DFT results

Formula & Space group & Theory & Remark & CBM effective mass [m0] \\
\hline
rhombohedral caesium dichlorobromide (CsBrCl$_{2}$) & R-3m, no. 166 & TASK & doubtful & 1.53 \\
tetragonal LuCuOTe & P4/nmm, no. 129 & DFT (r2SCAN) & - & 1.04 \\
monoclinic ScSeF & C2/m, no. 12 & rSCAN & doubtful & 0.99 \\
monoclinic CaYCuS$_{3}$ & C2/m, no. 12 & DFT (r2SCAN) & - & 0.41 \\